Simulation summary

At the r2SCAN level, InGaZnO4 in the R3m structure with 11.1% Ce occupancy of the Zn positions (dopant density 1.4×10²¹ cm⁻³) (crystal with separate Ga and Zn layers, neutral dopants in a periodic supercell, undoped r2SCAN lattice parameters, without SOC) (remark: not checked against measurements) shows a share of the conduction band edge on Ce of 1.1 % and a spin splitting of the conduction band edge (minority minus majority) of 0.007 eV.